rhombohedral SrIrZn2 (No. 160), (0001) in-plane biaxial strain of -4.5%, no out-of-plane cell relaxation; HSE06; computed bandgap energy: 0.0 eV
orthorhombic Al3NP2 (No. 44), external pressure of 20 GPa; HSE06; computed bandgap energy: 0.5 eV